DFT results

InGaZnO<sub>4</sub> (amorphous, low density, 5.24 g/cm³), O atom (bonded to 1 In and 2 Zn at 1.90 to 2.05 Å), pristine, quenched model 7 | LAK on r²SCAN geometries (remark: such values missed their lab check; a learned potential made the glass) | oxygen-17 quadrupolar coupling C_Q 4.87 MHz